Computed values

1. orthorhombic AgNO₂ (silver(I) nitrite) (Imm2): optB86b-vdW magnetic moment per atom 0.00 μB/atom